Simulation summary

Crystal  System  Method  Remark  Mean absolute ⁶⁷Zn quadrupolar coupling constant C_Q over 14 sites where that atom is Zn [MHz]  Minimum absolute nuclear quadrupole coupling constant C_Q of zinc-67 among 14 sites where that atom is zinc [MHz]  max abs(C_Q) of ⁶⁷Zn over 14 sites where the atom is Zn [MHz]  Standard deviation (1σ) of the magnitude of the ⁶⁷Zn quadrupolar coupling constant C_Q over 14 Zn sites [MHz]  Average absolute quadrupolar coupling constant C_Q of Zn-67, 10 sites bonded to 3 O [MHz]  Average absolute quadrupolar coupling constant C_Q of Zn-67, 4 sites bonded to 4 O [MHz]
amorphous InGaZnO4 of low density (4.75 g/cm³)  metal atom (of those within 4 Å) whose 1s level changes most at an O vacancy (charge +2)  HSE06 on r2SCAN geometries  such values missed their lab check; a learned potential made the glass; some sites include a lasting rearrangement of the glass  46.4  15.3  58.3  13.3  53.4  28.8